Simulation summary

rigid-ion Morse (force field) run on polar orthorhombic zirconia, (1 0 0) surface plane, film thickness 5.3 Å finished: surface energy = 2.4 J/m^2; vs measured: ZrO2 (monoclinic, P21/c): mean surface energy = 2.9 J/m² (surface enthalpy, hydrated surface, averaged over facets, calorimetry on nanoparticles)
DFT (r2SCAN) run on bcc gold, (1 1 0) surface plane, film thickness 11.5 Å (remark: doubtful: it includes the strain energy of another functional's geometry) finished: surface energy = 0.9 J/m^2; vs measured: Au (fcc, Fm-3m): mean surface energy = 1.4 J/m² (solid surface tension)
PW91 run on MgAg₂ [Cmcm], (0 0 1) surface plane, film thickness 11.9 Å (remark: doubtful: it includes the strain energy of another functional's geometry) finished: surface energy = 0.7 J/m^2
SevenNet-l3i5 (machine-learned potential) run on Pt2Mo-type MoNi2 [Immm], (001) surface, 15.2 Å film finished: surface energy = 2.6 J/m^2